Simulation summary

Formula & Symmetry & System & Functional & Remark & Surface formation energy [J/m²] \\
\hline
AlAsGaN(11$\bar{2}$0) surface & P3m1, no. 156 & slab thickness = 7.2 Å & GGA-PBE & - & 0.08 \\
ZrTi4N5 & I4/m & (001) surface, 8.6 Å film & CHGNet 0.3.0 (machine-learned potential) & - & 0.74 \\
tetragonal MnYAs$_2$ & No. 129 & (100) face, 5.8 Å film & GGA-PBE & - & 1.21 \\
CaMgS$_2$(11$\bar{2}$0) surface & R$\bar{3}$m, no. 166 & slab thickness = 7.7 Å & vdW-DF-cx & doubtful: it includes the strain energy of another functional's geometry & 1.03 \\
SnSiO4 & Cmmm & (010) surface, 6.5 Å film & GGA-PBE & - & 0.86 \\
Al$_3$AsP$_2$(010) surface & Imm2, no. 44 & slab thickness = 17.6 Å & r²SCAN & - & 1.04 \\
B$_4$N$_3$P(010) surface & Cm, no. 8 & slab thickness = 5.5 Å & GGA-PBEsol & doubtful: it includes the strain energy of another functional's geometry & 0.58 \\
Au$_2$MgPbSn$_2$(11$\bar{2}$0) surface & R3m, no. 160 & slab thickness = 9.2 Å & MACE-MPA-0 (machine-learned potential) & - & 0.52 \\
LuNbO4 & P2/c & (001) surface, 7.8 Å film & MACE-MPA-0 (machine-learned potential) & - & 0.90 \\
MgSnAs2 & R3m & (11-20) surface, 6.5 Å film & RPBE & - & 0.46 \\
ordered Zr$_{0.5}$Ti$_{0.5}$N(110) surface & P4/mmm, no. 123 & slab thickness = 6.6 Å & BLYP & doubtful: it includes the strain energy of another functional's geometry & 0.91 \\
Li$_2$N$_4$NbTa(010) surface & C2/m, no. 12 & slab thickness = 7.6 Å & WC & doubtful: it includes the strain energy of another functional's geometry & 2.36 \\